First-principles data

Within r2SCAN, orthorhombic FrH₂PO₂ (Pnma) is found to have a formation energy of -1.41 eV/atom.
Within r2SCAN, monoclinic Sr₃Ge₄Si₂ (C2/m) is found to have a formation energy of -0.44 eV/atom.
tetragonal CuFeCrS₄ (P4₁22) was studied in r2SCAN, where its formation energy equals -0.67 eV/atom.
tetragonal La₄ScGa₅ (P4/mmm) was studied in r2SCAN, where its formation energy equals -0.62 eV/atom.
Within r2SCAN, orthorhombic TiVB₂ (Amm2) is found to have a formation energy of -0.89 eV/atom.
CaRh2Sn2 (P4/nmm) was studied in r2SCAN, where its formation energy equals -0.66 eV/atom.
monoclinic Cs₃CePu₂Te₆ (C2/m) was studied in r2SCAN+rVV10, where its formation energy equals -1.54 eV/atom.
monoclinic Ag₅Zn₅Ga₂ (C2/m) was studied in r2SCAN, where its formation energy equals 0.01 eV/atom.
orthorhombic Ag₂BeSiO₄ (Pca2₁) was studied in r2SCAN, where its formation energy equals -1.92 eV/atom.
rhombohedral Tl₂BaBe₂F₈ (R3̄m) was studied in r2SCAN+rVV10, where its formation energy equals -3.26 eV/atom.
monoclinic Rb₃CeAc₂S₆ (C2/m) was studied in r2SCAN+rVV10, where its formation energy equals -2.16 eV/atom.
monoclinic ordered La₃AsTe₁.₅Se₀.₅ (C2/m) was studied in r2SCAN+rVV10, where its formation energy equals -1.96 eV/atom.